Calculated properties

We ran HSE06, as a correction to r2SCAN on a SrCa2O3(10-12) slab (space group P-3m1) and found that its HSE06 ionisation potential (IP) is 4.77 eV and its depth of the HSE06 conduction band minimum below the vacuum level is -0.22 eV.